Simulation summary

Within vdW-DF-cx, InGa2N2As (space group P3m1) (at 15 GPa) is found to have a computed bandgap energy of 0.00 eV. Within optB88-vdW, Co2Al3 (space group P-3m1) is found to have a D(E) averaged from about 0.2 eV below to about 0.2 eV above EF of 0.799 states/eV per atom, a Hill shear modulus of 77.50 GPa, a Young's modulus E in the Hill approximation of 196.3 GPa, a second-order elastic constant C11 of 239.9 GPa, a second-order elastic constant C12 of 99.10 GPa and a second-order elastic constant C13 of 73.87 GPa. Within DFT (LDA), 15R-ZnS (space group R3m) (-3% uniaxial strain along [1-100]) is found to have an energy relative to the unstrained structure of 5.079 meV atom⁻¹ and a stress along the uniaxial loading direction (positive for tension) of -2.792 GPa. Within rSCAN, Cs₂K₂P₂Zn (space group R3̄m) (remark: doubtful: it includes the strain energy of another functional's geometry) is found to have a ΔEf of -0.45 eV/atom.